Computed values

Task: estimate the r2SCAN result for MoGe2 (P6222).
Answer: ΔHf -0.1 eV/atom

Task: estimate the r2SCAN+rVV10 result for InLaCa2Se4 (P2/m).
Answer: ΔHf -1.9 eV/atom